Calculated properties

formula	space group	functional	result
CeTaV2O6	R3	r2SCAN+U	electron mass (in the ab plane) 6.0 m_e; electron mass (along c) 4.0 m_e
BiLi2O6Pu	R-3	r2SCAN	electron mass (in the ab plane) 3.5 m_e; electron mass (along c) 1.4 m_e
F5LiTe	Cc	r2SCAN	electron mass (at 10° from a) 1.2 m_e; electron mass (along b) 1.5 m_e; electron mass (at 10° from the normal to the ab plane) 1.8 m_e
Ca2IN	P6_3/mmc	r2SCAN	electron mass (in the ab plane) 0.64 m_e; electron mass (along c) 1.1 m_e
C15H15ClN4O4	P-1	r2SCAN+rVV10	electron mass (at 10° from a) 13 m_e; electron mass (at 19° from b) 26 m_e
C14H26N4	P-1	r2SCAN+rVV10	electron mass (along a) 1.8 m_e; electron mass (at 5° from the normal to the ac plane) 6.0 m_e
O7SbY3	P-1	r2SCAN	electron mass (at 11° from c) 0.57 m_e; electron mass (at 24° from the normal to the ac plane) 0.71 m_e; electron mass (at 13° from the normal to the bc plane) 0.75 m_e
SrGeO2S	Cmcm	r2SCAN	electron mass (along c) 0.32 m_e; electron mass (along b) 0.44 m_e; electron mass (along a) 0.64 m_e
Ba2ClCu2O8Pb2Ta	P4/mmm	r2SCAN	electron mass (in the ab plane) 0.70 m_e
O6OsPtSr	P312	r2SCAN	electron mass (in the ab plane) 2.2 m_e; electron mass (along c) 29 m_e
selenium disulphide (SeS2)	P1	r2SCAN+rVV10	electron mass (at 15° from c) 0.38 m_e; electron mass (at 6° from the normal to the bc plane) 0.96 m_e; electron mass (at 21° from the normal to the ac plane) 2.8 m_e
Cl6HKRu	P-1	r2SCAN+rVV10	electron mass (at 8° from [101]) 2.6 m_e; electron mass (at 10° from the normal to the ac plane) 12 m_e
NaO6SbY2	R3	r2SCAN	electron mass (in the ab plane) 0.58 m_e; electron mass (along c) 0.53 m_e
Ca3V2O3S4	P63	r2SCAN	electron mass (in the ab plane) 5.4 m_e; electron mass (along c) 2.9 m_e
Ag2O2Sr	I4_1/amd	r2SCAN	electron mass (in the ab plane) 2.0 m_e; electron mass (along c) 0.39 m_e
Li4FeSiO6	C2	r2SCAN+U	electron mass (along b) 8.1 m_e; electron mass (at 10° from [101]) 11 m_e; electron mass (at 9° from [10−1]) 14 m_e
K3Nb2O8Tm	P-3m1	r2SCAN	electron mass (in the ab plane) 1.0 m_e; electron mass (along c) 2.0 m_e
B4Bi2O10Sr	P-1	r2SCAN	electron mass (at 21° from [1−10]) 2.7 m_e; electron mass (at 22° from [110]) 3.8 m_e; electron mass (at 19° from the normal to the ab plane) 5.7 m_e
Cs3HO8Se2	P2_1/m	r2SCAN	electron mass (at 22° from [101]) 0.59 m_e; electron mass (at 7° from [10−1]) 0.63 m_e; electron mass (along b) 0.67 m_e
AuAsTe2	P2	r2SCAN+rVV10	electron mass (at 5° from the normal to the bc plane) 0.21 m_e; electron mass (along b) 0.38 m_e; electron mass (at 5° from c) 0.60 m_e
Br2IORb5	Immm	r2SCAN+rVV10	electron mass (along a) 0.36 m_e; electron mass (along b) 0.40 m_e; electron mass (along c) 0.42 m_e
CeFN	P4/nmm	r2SCAN	electron mass (in the ab plane) 15 m_e; electron mass (along c) 15 m_e
AgCl8Cu2Pu	P-1	r2SCAN+rVV10	electron mass (at 15° from [1−11]) 3.1 m_e; electron mass (at 16° from [011]) 11 m_e; electron mass (at 20° from [11−1]) 14 m_e
As2Ba2O2Zn3	I4/mmm	r2SCAN	electron mass (in the ab plane) 0.17 m_e; electron mass (along c) 1.0 m_e
ordered CsI0.2Br0.8	I4/mmm	r2SCAN+rVV10	electron mass (in the ab plane) 0.39 m_e; electron mass (along c) 0.41 m_e
rubidium hydrogen sulphate (RbHSO4)	Pc	r2SCAN	electron mass (along b) 0.50 m_e; electron mass (across that direction) 0.54 m_e
Br3Cl4Cs3Pb2	Immm	r2SCAN+rVV10	electron mass (along b) 0.11 m_e; electron mass (along a) 0.94 m_e
samarium dioxymonocarbonate (Sm2O2(CO3))	Cmcm	r2SCAN	electron mass (along a) 0.77 m_e; electron mass (along b) 0.82 m_e; electron mass (along c) 2.5 m_e
Br8LaPb2Rb	P2/m	r2SCAN+rVV10	electron mass (along b) 0.34 m_e; electron mass (at 11° from c) 1.4 m_e; electron mass (at 11° from the normal to the bc plane) 4.2 m_e
C2H8ClNS	P2_1/c	r2SCAN+rVV10	electron mass (at 4° from c) 1.3 m_e; electron mass (along b) 3.0 m_e; electron mass (at 4° from the normal to the bc plane) 5.0 m_e
BeCdSn2As4	I-4	r2SCAN+rVV10	electron mass (in the ab plane) 0.057 m_e; electron mass (along c) 0.089 m_e
AsKO6Se	P312	r2SCAN	electron mass (in the ab plane) 0.56 m_e; electron mass (along c) 1.3 m_e